DFT results

When the complex formed by a substitutional Zn impurity at the Al site and an interstitial H atom in wurtzite aluminum nitride (charge -1, spin 1/2, about Cs symmetry, nucleus: N with 4 Al at 1.88 to 1.91 Å, 2.33 Å from the atom with the most spin) is calculated with r2SCAN on HSE06 geometries (remark: this charge is never the stable one), the quadrupole coupling eQVzz/h of ¹⁴N is -0.09 MHz and the net spin on the atom (in its Voronoi cell) is 0.054 electrons.